{"formula": "thortveitite-type As₂Cu₂O₇", "xc": "r2SCAN shifted to the HSE06 gap", "direct absorption edge (α = 1 μm⁻¹) [eV]": 3.68, "computed onset–gap separation (E_onset − E_gap) [eV]": 0.30, "direct absorption edge (α = 10 μm⁻¹) [eV]": 3.75, "direct absorption coefficient at 589 nm [per μm]": 0.00, "maximum theoretical PV efficiency for a 0.5-micrometer-thick absorber (direct absorption only) [%]": 0.6}